Simulation summary

| Compound | System | Theory | Remark | Result |
|---|---|---|---|---|
| one Si atom on free-standing pristine monolayer 1H-WS2 | where it lands | r2SCAN+rVV10 | within the noise | harmonic wavenumber of the guest with the sheet held still (2nd highest mode) 72 cm-1; harmonic wavenumber of the guest with the sheet held still (3rd highest mode) 67 cm-1 |
| one Se atom on freestanding graphene bearing a divacancy whose 4 pore-rim carbon atoms have been exchanged for O | where it lands | r2SCAN+rVV10 | - | harmonic wavenumber of the guest with the sheet held still (highest mode) 221 cm-1; harmonic wavenumber of the guest with the sheet held still (2nd highest mode) 113 cm-1; harmonic wavenumber of the guest with the sheet held still (3rd highest mode) 109 cm-1 |
| one HF molecule on free-standing graphene with a four-atom hole (one C and its three neighbours) | at the transition state for passing through | r2SCAN+rVV10 | - | harmonic wavenumber of the guest with the sheet held still (highest mode) 3114 cm-1; harmonic wavenumber of the guest with the sheet held still (2nd highest mode) 931 cm-1; harmonic wavenumber of the guest with the sheet held still (3rd highest mode) 442 cm-1; harmonic wavenumber of the guest with the sheet held still (4th highest mode) 368 cm-1; harmonic wavenumber of the guest with the sheet held still (5th highest mode) 333 cm-1; imaginary wavenumber along the path with the sheet held still 232 cm-1 |
| one HCl molecule on free-standing monolayer h-BN with a triangular 16-atom hole (ten B and six N) whose 12 rim atoms are replaced by O | the relaxed defect's two sides differ, and one is called the upper, at the transition state for passing through | r2SCAN+rVV10 | - | harmonic wavenumber of the guest with the sheet held still (highest mode) 2802 cm-1; harmonic wavenumber of the guest with the sheet held still (2nd highest mode) 385 cm-1; harmonic wavenumber of the guest with the sheet held still (3rd highest mode) 346 cm-1 |